Compound, Space group, System, Method, Result, measured
YLu5Ru4Ni2 intermetallic, #139, -, SCAN+rVV10, density of states within about 0.4 eV of the Fermi level 0.497 states/eV per atom, -
Cu1 P1 Pt1 Te2, #36, -, DFT (PBEsol), volume 21.1 Å³ per atom, -
Ta10Nb3 intermetallic, #2, -, DFT (r2SCAN), volume 18.1 Å³ per atom, -
manganese cobalt indium nitride (Mn2CoInN), #123, "+2% (001) biaxial strain, out-of-plane dimension fixed", PBEsol+DMFT, theoretical band gap 0.00 eV, -
Pd2Ag intermetallic, #139, -, DFT (PBEsol), elastic constant C13 147.6 GPa; elastic constant C33 215.9 GPa; elastic constant C44 79.30 GPa; Poisson's ratio (Hill average) 0.352; longitudinal speed of sound in a polycrystal 4.595 km/s; transverse speed of sound in a polycrystal 2.194 km/s, -
zinc-blende ZnSe, F-43m, started as zinc blende, DFT (r2SCAN), formation energy -0.85 eV per atom, "formation enthalpy = -170.3 kJ/mol, or -0.8825 eV/atom"
C12H8AgN5O3, #5, -, PBEsol+D3(BJ), hole mass (harmonic mean over directions) 3.528 m_e, -
iridium palladium silver oxide (IrPd2AgO6), #146, -, SevenNet-0 (machine-learned potential), bulk modulus 128 GPa, -